DFT results

Task: estimate the r2SCAN+rVV10 result for wurtzite AlN alloyed with Sc at 50% of the cation sites (ε = -2% (biaxial), (0001) film, Al₂₄Sc₂₄N₄₈ SQS supercell, collective wurtzite-to-wurtzite inversion via the layered-hexagonal geometry) (remark: this method missed its lab check; real films switch at far lower fields).
Answer: forward intrinsic coercive field (maximum-slope estimate from the switching path) 18.2 MV/cm and intrinsic coercive field for backward switching, from the steepest slope of the energy path 17.7 MV/cm